| formula | symmetry | system | theory | volume [Å³/atom] |
|---|---|---|---|---|
| Pd3In | Pm-3m | +0.75% biaxial strain in the (111) plane | HSE06 | 16.2 |
| InCsBr2 | R-3m | - | rev-vdW-DF2 | 42.3 |
| Cd3Zn3Se2Te4 | P3m1 | - | PET-MAD-S 1.6 (machine-learned potential) | 29.8 |
| Al2In4NP5 | Pm | - | HSE06 | 22.0 |